crystal; space group; method; result
orthorhombic Hf3Ag2In3; Immm; r2SCAN; "average Bader volume of Hf 17.8 Å3; average Bader volume of Ag 20.3 Å3; average Bader volume of In 22.6 Å3"
orthorhombic Mg3ZrRh3; Cmmm; r2SCAN; ΔE_f -0.57 eV/atom